Computed values

* orthorhombic GaPd₃O₆ (Cmmm): DFT (r2SCAN) formation energy -0.83 eV/atom
* rhombohedral PaHSI (R3m): r²SCAN+rVV10 formation energy -1.26 eV/atom
* AgVF5 (C2/c): r²SCAN+U formation energy -2.51 eV/atom
* hexagonal AlMn₃C₂ (P6₃/mmc): DFT (r2SCAN) formation energy -0.10 eV/atom
* rhombohedral PuIn₆O₁₂ (R3̄): r²SCAN+U formation energy -2.04 eV/atom
* tetragonal AuPd₁₂Mn₃ (P4/mmm): DFT (r2SCAN) formation energy -0.29 eV/atom
* monoclinic Na₃NiSiO₇C (P2₁/m): r²SCAN+U formation energy -2.02 eV/atom
* CeCd (P4/mmm): DFT (r2SCAN) formation energy -0.26 eV/atom
* orthorhombic TiHf (Cmcm): DFT (r2SCAN) formation energy 0.02 eV/atom
* trigonal HfSc₃C₂S₂ (P3m1): DFT (r2SCAN) formation energy -1.54 eV/atom
* rhombohedral GaPt₆Sr₂B (R3̄m): DFT (r2SCAN) formation energy -0.79 eV/atom
* tetragonal Cu₄Pt₅Pd (P4/mmm): DFT (r2SCAN) formation energy -0.13 eV/atom